Crystal  Symmetry  System  Method  Remark  Result
α-cristobalite SiO<sub>2</sub> (101) with silanol number α<sub>OH</sub> = 4.9 nm⁻² (single silanols)  -  C atom (in C12H14Y; bonded to 3 C and Y; one of 2 alike) of the adsorbed product of the step O-H* + Y(MeCp)3 → O-Y(MeCp)2* + MeCpH, coverage 0.61 per nm²  r²SCAN on r²SCAN+rVV10 geometries  the product may have lower forms  Bader charge of C (ground state) -0.11 e; Bader charge of C (with the core hole, counting its charge) -1.25 e; adsorbate's gain of Bader electrons with the core hole (which overstates the charge transfer) 0.08
4H-SiC  P6<sub>3</sub>mc  nearest-neighbor S<sub>C</sub>–S<sub>C</sub> pair, 4H polytype, charge 0, on the C site with 4 Si at 1.89 Å and the C site with 4 Si at 1.88 to 1.90 Å  DFT (r2SCAN)  -  Bader charge of C (one atom 3.5 Å from the defect's centre) -2.74 e; Bader charge of Si (one atom 3.6 Å from the defect's centre) 2.73 e; Bader charge of C (one atom 3.9 Å from the defect's centre) -2.79 e; Bader charge of C (one atom 4.2 Å from the defect's centre) -2.74 e; Bader charge of C (one atom 4.7 Å from the defect's centre) -2.74 e